La₂O (P4/mmm)
functional: r²SCAN
atomic volume: 23.1 Å³/atom

MgAlON (Pca2₁)
functional: AFQMC on cohesion (against r²SCAN)
cohesive energy correction ΔE_coh from AFQMC: -0.01 eV/atom

Mg₂RhCu₃ (R3̄m)
functional: r²SCAN
magnetic moment: 0.00 μ_B/atom

Fe4Ti2O9 (P1)
functional: r²SCAN+U
largest site-resolved magnetic moment: 3.89 Bohr magnetons
magnetization: 0.00 T
energy by which FM order is favored over the best competing order: -125 meV per magnetic atom